crystal & symmetry & system & method & remark & formation energy [eV] \\
\hline
SnCdNa$_2$ & #194 & neutral Cd$_{\mathrm{Sn}}$ defect, 32-atom cell, from the pure elements & PBE & doubtful: it includes the strain energy of another functional's geometry & 0.5 \\
NiS & P42/mmc & neutral Ni vacancy, 32-atom cell, S-rich & LAK & doubtful: it includes the strain energy of another functional's geometry & 1.3 \\
GaIn$_2$S$_4$ & #156 & neutral V$_{\mathrm{In}}$ defect (4-fold site), 28-atom cell, from the pure elements & SevenNet-0 (machine-learned potential) & doubtful: it includes the strain energy of another functional's geometry & 0.2 \\
ZrHf$_2$C$_3$ & #164 & neutral V$_{\mathrm{Zr}}$ defect, 24-atom cell, from the pure elements & PBEsol & - & 9.6 \\
NbHf$_5$C$_6$ & #164 & neutral V$_{\mathrm{Hf}}$ defect (site 3 of 3), 48-atom cell, from the pure elements & r²SCAN+rVV10 & - & 8.6 \\
GeSiO$_4$ & #47 & neutral Ge$_{\mathrm{Si}}$ defect (site 1 of 2), 36-atom cell, from the pure elements & PBEsol & doubtful & 3.0 \\
rutile TiO$_2$ & - & neutral V$_{\mathrm{O}}$ defect, 48-atom cell, O-rich & r2SCAN & - & 5.1 \\
NbTaP$_2$ & #8 & neutral V$_{\mathrm{Ta}}$ defect (site 3 of 3), 36-atom cell, from the pure elements & r2SCAN & - & 4.5 \\
Ga$_2$BP$_3$ & #9 & neutral B$_{\mathrm{i}}$ defect, 36-atom cell, from the pure elements & r2SCAN & doubtful & 3.3 \\
GaIn$_2$Te$_3$ & #71 & neutral Te$_{\mathrm{In}}$ defect, 30-atom cell, from the pure elements & LDA & doubtful: it includes the strain energy of another functional's geometry & 0.8 \\
gamma-Zn$_{11}$Co$_2$ & - & neutral V$_{\mathrm{Co}}$ defect, 26-atom cell, Zn-rich & PBEsol & - & 0.4 \\
NiFeMn & #107 & neutral Ni$_{\mathrm{Mn}}$ defect, 54-atom cell, from the pure elements & PBE & - & -0.3 \\
InGaAsSb & #156 & neutral V$_{\mathrm{Ga}}$ defect (next to 4 As), 36-atom cell, from the pure elements & PBE & - & 2.8 \\
Al$_2$GaInN$_4$ & #17 & neutral V$_{\mathrm{Al}}$ defect (site 2 of 2), 32-atom cell, from the pure elements & PBE+D4 & doubtful: it includes the strain energy of another functional's geometry & 9.1 \\
Hf3Si3P8 & Imm2 & neutral P vacancy (site 2 of 4), 28-atom cell, from the pure elements & LDA & - & 1.4 \\
GaIn$_3$O$_6$ & #146 & neutral V$_{\mathrm{In}}$ defect (site 1 of 3), 40-atom cell, from the pure elements & SevenNet-l3i5 (machine-learned potential) & - & 7.9 \\